We ran harmonic transition-state theory on r2SCAN+rVV10//rev-vdW-DF2 on the reaction Mo(EtCp)* + O* → Mo* + cyclo[C(CH2CH3)(O)CHCHCHCH]* on Mo(110) (remark: the same calculation in rev-vdW-DF2 missed its lab check on barriers; an adsorbate's ring lies on the surface, and has nearly left its metal; a lower path, on which other bonds change too, may exist) and found that its base-10 logarithm of the per-site forward rate constant in s⁻¹ at 200 °C and unit coverages is -17.4, its base-10 logarithm of the per-site forward rate constant in s⁻¹ at 300 °C and unit coverages is -12.0 and its base-10 logarithm of the per-site forward rate constant in s⁻¹ at 400 °C and unit coverages is -8.2.
We ran harmonic transition-state theory on RPBE//rev-vdW-DF2 on the reaction Ni(tmeda)* → Ni* + tmeda* on Si-terminated NiSi2(111) precovered with 15.6 Ni per nm² (1.15 nm² cell, tmeda: tetramethylethylenediamine) (remark: the barrier may be too high, as the path starts above the reactants' lowest state; the saddle has no imaginary mode on a rigid slab; the program warned about an electronic state) and found that its log10(k$_{1}$/s⁻¹), forward step, T = 200 °C is 1.8, its log10(k$_{1}$/s⁻¹), forward step, T = 300 °C is 3.5, its log10(k$_{1}$/s⁻¹), forward step, T = 400 °C is 4.7 and its log10 of the reverse rate coefficient in s⁻¹ per surface site at 300 °C, for unit coverages of the reacting species is 5.1.
When the reaction Ru(EtCp)2* → Ru(cyclo[C(CH2CH3)CCHCHCH])(EtCp)* + H* on Ru(10-15) precovered with 11.8 H per nm² (supercell area of 1.69 nm²) is calculated with harmonic transition-state theory on rev-vdW-DF2 (remark: this method missed its lab check on clean surfaces' barriers; an adsorbate's ring lies on the surface, and has nearly left its metal; an adsorbed state may be short-lived; may be too fast, as any rise to the separated fragments isn't counted), the log10(k$_{1}$/s⁻¹), forward step, T = 200 °C is 4.4, the log10(k$_{1}$/s⁻¹), forward step, T = 300 °C is 6.0 and the log10(k$_{1}$/s⁻¹), forward step, T = 400 °C is 7.1.
When the elementary step Al(C$_{2}$H$_{5}$)$_{2}$* + NiCl$_{2}$* → Al(C$_{2}$H$_{5}$)$_{2}$Cl* + NiCl* on Al-terminated Ni$_{2}$Al$_{3}$(10$\bar{1}$1) is calculated with harmonic transition-state theory on RPBE//rev-vdW-DF2 (remark: the saddle is only one stage's, and another may be higher; DFT didn't follow the whole path), the base-10 logarithm of the per-site forward rate constant in s⁻¹ at 200 °C and unit coverages is 8.3, the base-10 logarithm of the per-site forward rate constant in s⁻¹ at 300 °C and unit coverages is 9.1, the base-10 logarithm of the per-site forward rate constant in s⁻¹ at 400 °C and unit coverages is 9.8 and the log10 of the reverse rate coefficient in s⁻¹ per surface site at 300 °C, for unit coverages of the reacting species is 7.7.
We ran harmonic transition-state theory on optB88-vdW//rev-vdW-DF2 on the reaction SiH3SiH2SiH2* → SiH3SiH2* + SiH2* on Si-terminated HfSi(210) (axes b < c < a) (remark: the same calculation in rev-vdW-DF2 missed its lab check on barriers; an adsorbate has partly split; the saddle has no imaginary mode on a rigid slab) and found that its log10(k$_{1}$/s⁻¹), forward step, T = 200 °C is 10.5, its log10(k$_{1}$/s⁻¹), forward step, T = 300 °C is 11.0, its log10(k$_{1}$/s⁻¹), forward step, T = 400 °C is 11.3 and its log10 of the reverse rate coefficient in s⁻¹ per surface site at 300 °C, for unit coverages of the reacting species is 8.5.
We ran harmonic transition-state theory on RPBE//rev-vdW-DF2 on the reaction CH3NH2* → CH2NH2* + H* on Al/Cu-terminated η2-CuAl(001) (axes b < c < a) and found that its log10(k$_{1}$/s⁻¹), forward step, T = 200 °C is -3.7, its log10(k$_{1}$/s⁻¹), forward step, T = 300 °C is -0.9, its log10(k$_{1}$/s⁻¹), forward step, T = 400 °C is 1.0, its log10 of the reverse rate coefficient in s⁻¹ per surface site at 300 °C, for unit coverages of the reacting species is -0.7 and its reactive sticking coefficient at 300 °C (log10) is -11.2.
We ran harmonic transition-state theory on optB88-vdW//rev-vdW-DF2 on the reaction Rh(cod)(Cp)* + O* → Rh(cyclo[CCHCHCHCH])(cod)* + OH* on Rh(100) (cod: 1,5-cyclooctadiene) (remark: the same calculation in rev-vdW-DF2 missed its lab check on barriers) and found that its base-10 logarithm of the per-site forward rate constant in s⁻¹ at 200 °C and unit coverages is 4.3, its base-10 logarithm of the per-site forward rate constant in s⁻¹ at 300 °C and unit coverages is 5.7 and its base-10 logarithm of the per-site forward rate constant in s⁻¹ at 400 °C and unit coverages is 6.7.
When the reaction RuCl2(CO)3* → RuCl2(CO)2* + CO* on Ru/Si-terminated CsCl-type RuSi(110) precovered with 6.2 CH3 per nm² (supercell area of 0.97 nm²) is calculated with harmonic transition-state theory on rev-vdW-DF2 (remark: this method missed its lab check on clean surfaces' barriers; the surface itself rearranges; the layer rearranges into a higher form than its reference, and a lower one may exist; an adsorbed state may be short-lived; may be too fast, as any rise to the separated fragments isn't counted), the log10(k$_{1}$/s⁻¹), forward step, T = 200 °C is 6.1, the log10(k$_{1}$/s⁻¹), forward step, T = 300 °C is 7.2 and the log10(k$_{1}$/s⁻¹), forward step, T = 400 °C is 8.1.
We ran harmonic transition-state theory on optB88-vdW//rev-vdW-DF2 on the reaction Si3H8* → SiH3SiH2* + SiH3* on Ni-terminated δ-Ni2Si(100) (axes b < a < c) precovered with 2.9 CH2CHCH2 per nm² (supercell area of 1.05 nm²) (remark: the same calculation in rev-vdW-DF2 missed its lab check on clean surfaces' barriers; the layer rearranges into a higher form than its reference, and a lower one may exist; an adsorbate has partly split; it may split as it lands) and found that its log10(k$_{1}$/s⁻¹), forward step, T = 200 °C is 6.2, its log10(k$_{1}$/s⁻¹), forward step, T = 300 °C is 7.4 and its log10(k$_{1}$/s⁻¹), forward step, T = 400 °C is 8.3.
We ran harmonic transition-state theory on RPBE//rev-vdW-DF2 on the reaction H2* → 2 H* on Al-terminated Al3Ta(110) precovered with 8.6 CH3 per nm² (supercell area of 1.4 nm²) (remark: the layer has a lower arrangement that the search missed; the saddle is mainly another motion than the bond's breaking) and found that its log10(k$_{1}$/s⁻¹), forward step, T = 200 °C is 1.3, its log10(k$_{1}$/s⁻¹), forward step, T = 300 °C is 2.9, its log10(k$_{1}$/s⁻¹), forward step, T = 400 °C is 4.1 and its decadic logarithm of the reactive sticking coefficient at 300 °C in the absence of blocking by the layer is -9.5.
We ran harmonic transition-state theory on rev-vdW-DF2 on the reaction Si3H8* → SiH3SiH2SiH2* + H* on Si-terminated PtSi(011) (axes b < a < c) precovered with 3.8 CH3 per nm² (supercell area of 1.58 nm²) (remark: this method missed its lab check on clean surfaces' barriers) and found that its log10(k$_{1}$/s⁻¹), forward step, T = 200 °C is 7.8, its log10(k$_{1}$/s⁻¹), forward step, T = 300 °C is 8.4, its log10(k$_{1}$/s⁻¹), forward step, T = 400 °C is 8.9 and its log10 of the reverse rate coefficient in s⁻¹ per surface site at 300 °C, for unit coverages of the reacting species is -2.2.
When the splitting of CHC* into CH* + C* on Mo/Si mixed-terminated MoSi$_{2}$(110) (tetragonal phase) is calculated with harmonic transition-state theory on RPBE//rev-vdW-DF2, the log10(k$_{1}$/s⁻¹), forward step, T = 200 °C is 0.0, the log10(k$_{1}$/s⁻¹), forward step, T = 300 °C is 2.3, the log10(k$_{1}$/s⁻¹), forward step, T = 400 °C is 3.9 and the log10 of the reverse rate coefficient in s⁻¹ per surface site at 300 °C, for unit coverages of the reacting species is -4.7.
We ran harmonic transition-state theory on rev-vdW-DF2 on the elementary step cyclo[CH(SiI)CHCHCHCH]* → (Cp)* + SiI* on Ni/Si-terminated (010) NiSi in the b < a < c axis convention (remark: this method missed its lab check on barriers) and found that its log10(k$_{1}$/s⁻¹), forward step, T = 200 °C is 6.9, its log10(k$_{1}$/s⁻¹), forward step, T = 300 °C is 8.1, its log10(k$_{1}$/s⁻¹), forward step, T = 400 °C is 9.0 and its log10 of the reverse rate coefficient in s⁻¹ per surface site at 300 °C, for unit coverages of the reacting species is 5.7.
We ran harmonic transition-state theory on r2SCAN+rVV10//rev-vdW-DF2 on the reaction SiCl4* → SiCl3* + Cl* on Si-terminated IrSi(011) (axes b < a < c) precovered with 7.6 Si per nm² (1.57 nm² cell) (remark: the same calculation in rev-vdW-DF2 missed its lab check on clean surfaces' barriers; the saddle is mainly another motion than the bond's breaking; may be too fast, as any rise to the separated fragments isn't counted) and found that its log10(k$_{1}$/s⁻¹), forward step, T = 200 °C is 7.5, its log10(k$_{1}$/s⁻¹), forward step, T = 300 °C is 8.3, its log10(k$_{1}$/s⁻¹), forward step, T = 400 °C is 8.9 and its reactive sticking coefficient at 300 °C (log10) is -3.9.
When the reaction Ir(hfac)(CO)2* → Ir(CF3C(O)CC(CF3)O)(CO)2* + H* on Ir(211) precovered with 7.7 O per nm² (1.82 nm² cell, hfac: hexafluoroacetylacetonate) is calculated with harmonic transition-state theory on r2SCAN+rVV10//rev-vdW-DF2 (remark: the same calculation in rev-vdW-DF2 missed its lab check on clean surfaces' barriers; the barrier may be far too high, as the path may not begin at the reactant's lowest pose; may be too fast, as any rise to the separated fragments isn't counted), the log10(k$_{1}$/s⁻¹), forward step, T = 200 °C is -12.2, the log10(k$_{1}$/s⁻¹), forward step, T = 300 °C is -7.9, the log10(k$_{1}$/s⁻¹), forward step, T = 400 °C is -4.9 and the decadic logarithm of the reactive sticking coefficient at 300 °C in the absence of blocking by the layer is -9.6.
We ran harmonic transition-state theory on r2SCAN+rVV10//rev-vdW-DF2 on H loss from adsorbed Si$_{3}$H$_{8}$ to give SiH$_{3}$SiHSiH$_{3}$* and H* on the Co/Si termination of CoSi(100) after preadsorption of 3.4 CO/nm² (supercell area of 1.17 nm²) (remark: the same calculation in rev-vdW-DF2 missed its lab check on clean surfaces' barriers; it may split as it lands; the barrier may be too low, as DFT didn't follow the whole path; the slab's lower magnetic state isn't used) and found that its log10(k$_{1}$/s⁻¹), forward step, T = 200 °C is 12.1, its log10(k$_{1}$/s⁻¹), forward step, T = 300 °C is 12.5 and its log10(k$_{1}$/s⁻¹), forward step, T = 400 °C is 12.7.
When SiF$_{3}$N(CH$_{3}$)$_{2}$* dissociation into N(CH$_{3}$)$_{2}$* and SiF$_{3}$* on the Si/Ti-terminated Ti$_{5}$Si$_{3}$(0001) surface is calculated with harmonic transition-state theory on rev-vdW-DF2 (remark: this method missed its lab check on barriers; the program warned about an electronic state), the log10(k$_{1}$/s⁻¹), forward step, T = 200 °C is 8.0, the log10(k$_{1}$/s⁻¹), forward step, T = 300 °C is 8.9, the log10(k$_{1}$/s⁻¹), forward step, T = 400 °C is 9.6, the log10 of the reverse rate coefficient in s⁻¹ per surface site at 300 °C, for unit coverages of the reacting species is 2.3 and the reactive sticking coefficient at 300 °C (log10) is 0.0.
We ran harmonic transition-state theory on rev-vdW-DF2 on the reaction AlCpI* → Al(Cp)* + I* on Al/Cu-terminated θ-CuAl2(101) (remark: this method missed its lab check on barriers) and found that its log10(k$_{1}$/s⁻¹), forward step, T = 200 °C is 10.8, its log10(k$_{1}$/s⁻¹), forward step, T = 300 °C is 11.1, its log10(k$_{1}$/s⁻¹), forward step, T = 400 °C is 11.4 and its log10 of the reverse rate coefficient in s⁻¹ per surface site at 300 °C, for unit coverages of the reacting species is 8.1.
When CoH(PF$_{3}$)$_{3}$* dissociation into CoH(PF$_{3}$)$_{2}$* and PF$_{3}$* on the Co/Si-terminated CoSi$_{2}$(110) surface is calculated with harmonic transition-state theory on RPBE//rev-vdW-DF2, the log10(k$_{1}$/s⁻¹), forward step, T = 200 °C is 6.9, the log10(k$_{1}$/s⁻¹), forward step, T = 300 °C is 8.0, the log10(k$_{1}$/s⁻¹), forward step, T = 400 °C is 8.8 and the log10 of the reverse rate coefficient in s⁻¹ per surface site at 300 °C, for unit coverages of the reacting species is 0.2.
We ran harmonic transition-state theory on RPBE//rev-vdW-DF2 on the reaction SiH3CH3* → CH3* + SiH3* on Si-terminated Mo3Si(110) precovered with 7.4 Br per nm² (1.35 nm² cell) (remark: the reactant is unbound in this method, so this means little) and found that its log10(k$_{1}$/s⁻¹), forward step, T = 200 °C is -16.1, its log10(k$_{1}$/s⁻¹), forward step, T = 300 °C is -11.6 and its log10(k$_{1}$/s⁻¹), forward step, T = 400 °C is -8.4.
When the reaction Ru(Me-amd)2(CO)2* → Ru(Me-amd)(CO)2* + Me-amd* on Al-terminated RuAl(100) precovered with 2.5 CH3 per nm² (1.61 nm² cell, Me-amd: N,N'-dimethylacetamidinate) is calculated with harmonic transition-state theory on optB88-vdW//rev-vdW-DF2 (remark: the same calculation in rev-vdW-DF2 missed its lab check on clean surfaces' barriers; the barrier may be far too high, as the path may not begin at the reactant's lowest pose; DFT didn't follow the whole path; may be too fast, as any rise to the separated fragments isn't counted), the log10(k$_{1}$/s⁻¹), forward step, T = 200 °C is 5.1, the log10(k$_{1}$/s⁻¹), forward step, T = 300 °C is 6.7 and the log10(k$_{1}$/s⁻¹), forward step, T = 400 °C is 7.9.
We ran harmonic transition-state theory on RPBE//rev-vdW-DF2 on the reaction Ni(CH2CHCH2)(Cp)* → Ni(CH2CHCH)(Cp)* + H* on Al-terminated NiAl(100) (remark: the barrier may be too low, as DFT didn't follow the whole path) and found that its log10(k$_{1}$/s⁻¹), forward step, T = 200 °C is 6.1, its log10(k$_{1}$/s⁻¹), forward step, T = 300 °C is 7.2, its log10(k$_{1}$/s⁻¹), forward step, T = 400 °C is 8.0, its log10 of the reverse rate coefficient in s⁻¹ per surface site at 300 °C, for unit coverages of the reacting species is 4.1 and its reactive sticking coefficient at 300 °C (log10) is 0.0.
We ran harmonic transition-state theory on optB88-vdW//rev-vdW-DF2 on splitting of chemisorbed CHOH into adsorbed HCO and a hydrogen adatom on Si-terminated Mo$_{5}$Si$_{3}$(110) (remark: the same calculation in rev-vdW-DF2 missed its lab check on barriers) and found that its log10(k$_{1}$/s⁻¹), forward step, T = 200 °C is 6.1, its log10(k$_{1}$/s⁻¹), forward step, T = 300 °C is 7.3, its log10(k$_{1}$/s⁻¹), forward step, T = 400 °C is 8.2 and its log10 of the reverse rate coefficient in s⁻¹ per surface site at 300 °C, for unit coverages of the reacting species is -0.3.
We ran harmonic transition-state theory on RPBE//rev-vdW-DF2 on the splitting of surface-bound Ta(CH$_{3}$)$_{3}$Cl$_{2}$ into adsorbed Ta(CH$_{3}$)$_{3}$Cl and one chlorine adatom on the silicon-terminated (10$\bar{1}$2) face of TaSi$_{2}$ precovered with 13.8 hydrogen atoms per square nanometer (supercell area of 1.53 nm²) (remark: the surface itself rearranges; may be too fast, as any rise to the separated fragments isn't counted; the reactant is unbound in this method, so this means little) and found that its log10(k$_{1}$/s⁻¹), forward step, T = 200 °C is -1.3, its log10(k$_{1}$/s⁻¹), forward step, T = 300 °C is 0.9 and its log10(k$_{1}$/s⁻¹), forward step, T = 400 °C is 2.6.